| compound | symmetry | system | method | density of states N(E) averaged over approximately EF ± 0.4 eV [states/eV per atom] |
|---|---|---|---|---|
| NiSi2 | Fm-3m | neutral Si vacancy, 24-atom cell | LDA | 0.298 |
| PdTa2S4Se2 | - | As replacing Se (AsSe) (10-fold site) in a sheet, 16.7% As | GGA-PBEsol | 0.265 |